Computed values

Calculations on hole transport in La2O5S2Zr2 (space group I4/mmm) with r²SCAN+SOC yield a peak τ-scaled power factor σS²/τ at 300 K of 6.1 ×10¹⁰ W/(m K² s), a peak τ-scaled power factor σS²/τ at 600 K of 22 ×10¹⁰ W/(m K² s) and a peak τ-scaled power factor σS²/τ at 900 K of 43 ×10¹⁰ W/(m K² s).
Calculations on hole transport in As4Ca3Cu2Zn2 (space group P-3m1) with HSE06+SOC yield a peak τ-scaled power factor σS²/τ at 300 K of 4.1 ×10¹⁰ W/(m K² s), a peak τ-scaled power factor σS²/τ at 600 K of 12 ×10¹⁰ W/(m K² s) and a peak τ-scaled power factor σS²/τ at 900 K of 19 ×10¹⁰ W/(m K² s).
Calculations on hole transport in lithium barium orthophosphate (space group P31c) with HSE06+SOC yield a peak τ-scaled power factor σS²/τ at 300 K of 13 ×10¹⁰ W/(m K² s), a peak τ-scaled power factor σS²/τ at 600 K of 22 ×10¹⁰ W/(m K² s) and a peak τ-scaled power factor σS²/τ at 900 K of 23 ×10¹⁰ W/(m K² s).
Calculations on electrons in Ca2BiSbO6 (space group R3) with HSE06+SOC yield a peak τ-scaled power factor σS²/τ at 300 K of 11 ×10¹⁰ W/(m K² s), a peak τ-scaled power factor σS²/τ at 600 K of 31 ×10¹⁰ W/(m K² s) and a peak τ-scaled power factor σS²/τ at 900 K of 44 ×10¹⁰ W/(m K² s).
With r²SCAN+SOC, we obtain for holes in Ba2Bi2O2Se3 (space group C2/m) (remark: The undoped crystal's own electrons and holes change the coefficient by 10 μV/K or more up to 10¹⁸ per cm³ at 900 K, and the second set's often at heavier doping and lower temperature too. Those values hang on the gap, and on giving electrons and holes the same relaxation time. r2SCAN usually makes a gap too narrow. HSE06 gives these bands a gap of 1.42 eV) a peak τ-scaled power factor σS²/τ at 300 K of 10 ×10¹⁰ W/(m K² s), a peak τ-scaled power factor σS²/τ at 600 K of 28 ×10¹⁰ W/(m K² s) and a peak τ-scaled power factor σS²/τ at 900 K of 42 ×10¹⁰ W/(m K² s).
Calculations on electrons as charge carriers in AgSTl (space group Pnma) with HSE06+SOC yield a maximum PF/τ at 300 K with a Seebeck coefficient of at least 100 μV/K in magnitude of 3.9 ×10¹⁰ W/(m K² s), a maximum PF/τ at 600 K with a Seebeck coefficient of at least 100 μV/K in magnitude of 9.2 ×10¹⁰ W/(m K² s) and a maximum PF/τ at 900 K with a Seebeck coefficient of at least 100 μV/K in magnitude of 40 ×10¹⁰ W/(m K² s).
Calculations on electrons in Sr6BiAl(BO3)6 (space group R-3) with HSE06+SOC (remark: The electrons are so heavy that they may hop rather than move in bands, which the calculation assumes) yield a peak τ-scaled power factor σS²/τ at 300 K of 2.7 ×10¹⁰ W/(m K² s), a peak τ-scaled power factor σS²/τ at 600 K of 1.6 ×10¹⁰ W/(m K² s) and a peak τ-scaled power factor σS²/τ at 900 K of 1.1 ×10¹⁰ W/(m K² s).
With r²SCAN+SOC, we obtain for holes in Mg4CdSe5 (space group P3m1) a maximum PF/τ at 300 K with a Seebeck coefficient of at least 100 μV/K in magnitude of 1.3 ×10¹⁰ W/(m K² s).